Computed values

Calculations on Mg₂Zn₂SnSiO₈ (No. 44) with AM05 yield an energy of mixing ΔE_mix (reference states: MgZnSnO₄ and MgZnSiO₄, both in space group Imma) of 31.71 meV per atom.